| Crystal | Symmetry | Method | Mean plasma frequency [eV] |
|---|---|---|---|
| ThBeGe | P63/mmc | r²SCAN+rVV10, from the Fermi surface | 3.10 |
| Zr3Co | Cmcm | r²SCAN, from the Fermi surface | 1.99 |